Within r2SCAN-L, Ti3Si2Ge4 (space group C2) is found to have a calculated bandgap of 0.00 eV. A sheet of InRhF6 (space group C2/m) (3 layers) was studied in HSE12, where its calculated bandgap equals 4.69 eV.